| Crystal | Space group | Functional | Remark | Result | experimental value |
|---|---|---|---|---|---|
| Ba3P2O8(0001) with a Ta2O5(100) overlayer | - | r2SCAN+rVV10 with HSE06 band edges | - | valence band offset Ev(Ta2O5) − Ev(Ba3P2O8) -3.24 eV; conduction band offset Ec(Ta2O5) − Ec(Ba3P2O8) -5.61 eV | - |
| Fm-3m Yb(111) on Fm-3m Ca(111), fit 2 | - | r2SCAN+rVV10 | - | work per unit area to separate the interface into two free surfaces 1.18 J/m2; shortest interatomic distance across the interface 3.86 Å; ΔΦ (Yb relative to Ca) -0.366 eV | - |
| SrAl4O7(001) with a BPO4(100) overlayer | - | r2SCAN+rVV10 with HSE06 band edges | - | valence band offset Ev(BPO4) − Ev(SrAl4O7) -2.08 eV; conduction band offset Ec(BPO4) − Ec(SrAl4O7) 1.97 eV | - |
| Au on CdTe(110) | - | r2SCAN with HSE06 band edges | this method failed a lab check: a barrier's change between two contacts on one III–V crystal; this method failed a lab check: a barrier's change between two nitrides or other such compounds on Si or Ge | n-SBH 0.315 eV; p-SBH 0.928 eV | Au on CdTe: Schottky barrier for electrons = 0.86 eV (300 K, n-type, highest reported value), Schottky barrier for holes = 0.73 eV (interface Fermi level relative to valence-band maximum) |
| BaSiO3(001) on a WSe2(0001) substrate | - | r2SCAN+rVV10 | - | work per unit area to separate the interface into two free surfaces 0.324 J/m2; shortest interatomic distance across the interface 3.14 Å; interfacial dipole energy -0.185 eV | - |
| InGaAs2(001) [zincblende (100)] on a SrSnO3(010) substrate | - | r2SCAN+rVV10 | - | work per unit area to separate the interface into two free surfaces 1.49 J/m2; shortest interatomic distance across the interface 1.85 Å; interfacial dipole energy -0.376 eV | - |
| SrCuAs(11-20) with a Ge2As2Te5(0001) overlayer, fit 2 | - | r2SCAN+rVV10 with HSE06 band edges | - | valence band offset Ev(Ge2As2Te5) − Ev(SrCuAs) -0.318 eV; conduction band offset Ec(Ge2As2Te5) − Ec(SrCuAs) -0.391 eV | - |
| a-ZrO2 with a Bi metal gate | - | r2SCAN with HSE06 band edges | a learned potential made the glass; doubtful | p-SBH 3.56 eV | - |
| TiAl3(112) deposited on Ca2Ga2O5(010) | - | r2SCAN+rVV10 with HSE06 band edges | this method failed a lab check: a barrier's change between two metals on one substrate | n-SBH 0.320 eV; p-SBH 3.68 eV | - |
| film of Ag(111) on monoclinic tungsten trioxide-type WO3(−101) | - | r2SCAN+rVV10 with HSE06 band edges | - | n-SBH 0.0482 eV | - |
| NiSi2(111) on a BP(111)B substrate, fit 2 | - | r2SCAN+rVV10 | this method failed a lab check: work of separation | work per unit area to separate the interface into two free surfaces 2.10 J/m2 | - |
| Ta2O5(100) with a ZnTe(110) overlayer | - | r2SCAN+rVV10 with HSE06 band edges | - | valence band offset Ev(ZnTe) − Ev(Ta2O5) 3.33 eV; conduction band offset Ec(ZnTe) − Ec(Ta2O5) 0.680 eV | - |
| Sb2S3(100) with a Bi2Te3(0001) overlayer | - | r2SCAN+rVV10 with HSE06 band edges | - | valence band offset Ev(Bi2Te3) − Ev(Sb2S3) 0.280 eV; conduction band offset Ec(Bi2Te3) − Ec(Sb2S3) -1.24 eV | - |
| Cs2ZrCl6(111) with a SrMg2Bi2(0001) overlayer | - | r2SCAN+rVV10 with HSE06 band edges | - | valence band offset Ev(SrMg2Bi2) − Ev(Cs2ZrCl6) 4.96 eV; conduction band offset Ec(SrMg2Bi2) − Ec(Cs2ZrCl6) 0.601 eV | - |
| hexagonal NbN(10-10) on a PbSe(100) substrate | - | r2SCAN+rVV10 | this method failed a lab check: work of separation | work per unit area to separate the interface into two free surfaces 0.562 J/m2 | - |
| FeAl3Si2(001) deposited on KMgF3(100) | - | r2SCAN+rVV10 with HSE06 band edges | this method failed a lab check: a barrier's change between two metals on one substrate | n-SBH 2.90 eV; p-SBH 6.90 eV | - |
| film of Sb(0001) on TiO2-terminated cubic perovskite-type BaTiO3(001) | - | r2SCAN+rVV10 | - | interfacial distance 2.28 Å | - |
| P42/mnm MnF2(110) on P212121 KAs(001) | - | r2SCAN+rVV10 | - | work per unit area to separate the interface into two free surfaces 0.666 J/m2; shortest interatomic distance across the interface 2.46 Å; interfacial dipole energy 2.73 eV | - |
| InOBr/GaS vdW heterojunction | - | HSE06 with r2SCAN's spin-orbit shift | - | calculated bandgap of GaS 3.30 eV; calculated bandgap of InOBr 3.65 eV | - |
| NiSi(111) on a SrIn2O4(100) substrate, fit 2 | - | r2SCAN+rVV10 | this method failed a lab check: work of separation | work per unit area to separate the interface into two free surfaces 2.82 J/m2 | - |
| Co2FeGa(111) deposited on BaMg2As2(0001) | - | r2SCAN+rVV10 with HSE06 band edges | this method failed a lab check: a barrier's change between two metals on one substrate | n-SBH 0.251 eV; p-SBH 1.32 eV | - |
| junction between Hg0.6875Zn0.3125S0.1875Se0.8125 and CdSe0.8125Te0.1875 grown on GaSb(001) | - | HSE06 with spin–orbit coupling | - | conduction band offset Ec(CdSe0.8125Te0.1875) − Ec(Hg0.6875Zn0.3125S0.1875Se0.8125) 0.692 eV; valence band offset Ev(Hg0.6875Zn0.3125S0.1875Se0.8125) − Ev(CdSe0.8125Te0.1875) 0.139 eV; calculated bandgap of Hg0.6875Zn0.3125S0.1875Se0.8125 0.358 eV; calculated bandgap of CdSe0.8125Te0.1875 1.19 eV | - |
| TiN(001) on TaN-ended Ta2N(10−11) (ε-Fe2N structure) | - | r2SCAN+rVV10 | - | reversible work per unit area to separate the interface into two free surfaces 1.79 J/m2; Wad (capped at 2γ_metal) 1.79 J/m2; Young's contact angle 89.8 °; interfacial distance 2.10 Å | - |
| Mn2FeGe3 | Cmmm | r2SCAN | - | maximum local moment m_max 2.44 Bohr magnetons; μ_0M_s 0.81 T; abs((N_↑ − N_↓)/(N_↑ + N_↓)) at EF 6 %; energy advantage of parallel spin alignment over the best alternative arrangement 8 meV per magnetic atom | - |
| Sr(111) on Li2O(111) (antifluorite structure) | - | r2SCAN+rVV10 with HSE06 band edges | - | n-SBH 3.49 eV | - |
| orthorhombic BaTiO3(100) with a hexagonal MoS2(0001) overlayer | - | r2SCAN+rVV10 with HSE06 band edges | - | valence band offset Ev(MoS2) − Ev(BaTiO3) 1.45 eV; conduction band offset Ec(MoS2) − Ec(BaTiO3) -0.617 eV | - |
| Ni2Si(001) on a RuAl(111) substrate, fit 4 | - | r2SCAN+rVV10 | - | work per unit area to separate the interface into two free surfaces 5.16 J/m2; shortest interatomic distance across the interface 2.31 Å; ΔΦ (Ni2Si relative to RuAl) 0.418 eV | - |
| Lu2O3(100) with a monoclinic HfZrO4(001) [ferroelectric hafnia (100)] overlayer | - | r2SCAN+rVV10 with HSE06 band edges | - | valence band offset Ev(HfZrO4) − Ev(Lu2O3) -0.777 eV; conduction band offset Ec(HfZrO4) − Ec(Lu2O3) -0.773 eV | - |
| Si(110) with a CaIn2P2(0001) overlayer, fit 4 | - | r2SCAN+rVV10 with HSE06 band edges | - | valence band offset Ev(CaIn2P2) − Ev(Si) 0.577 eV; conduction band offset Ec(CaIn2P2) − Ec(Si) 0.603 eV | - |
| NbIr(110) on a BaZrO3(110) substrate | - | r2SCAN+rVV10 | - | shortest interatomic distance across the interface 2.11 Å; interfacial dipole energy 1.79 eV | - |
| ZrTe3(001) deposited on SrTiO3(100) | - | r2SCAN+rVV10 with HSE06 band edges | this method failed a lab check: a barrier's change between two metals on one substrate | n-SBH 1.57 eV; p-SBH 1.76 eV | - |
| In2Si2O7(110) on an YOF(0001) substrate | - | r2SCAN+rVV10 | - | work per unit area to separate the interface into two free surfaces 0.995 J/m2; shortest interatomic distance across the interface 2.12 Å; interfacial dipole energy 0.288 eV | - |